First-principles data

Q: What does HSE06 with spin-orbit coupling where it matters, averaged at 300 K give for CaCuO$_{2}$ [C2/m] (remark: without spin-orbit coupling)?
A: The HSE06 mean hole effective mass m$_{h}$* is 2.50 m₀.